Calculated properties

melt-quenched amorphous Ag–Ge–Te (9 at.% Ag, 24 at.% Ge and 67 at.% Te)
functional: r2SCAN+rVV10
remark: a learned potential made the glass
harmonic heat capacity (100 K): 0.181 J/(g K)
harmonic heat capacity (150 K): 0.201 J/(g K)
harmonic heat capacity (200 K): 0.209 J/(g K)
harmonic heat capacity (250 K): 0.214 J/(g K)
harmonic heat capacity (300 K): 0.216 J/(g K)
harmonic heat capacity (400 K): 0.218 J/(g K)

melt-quenched amorphous InGaZnO (atomic ratio In:Ga:Zn:O = 14.3:14.3:14.3:57.1), Sr at the In position, mean of the individual site values
functional: r²SCAN
remark: the same calculation in HSE06 failed its lab check; a learned potential made the glass
transition level above valence band (0/-1): 0.31 eV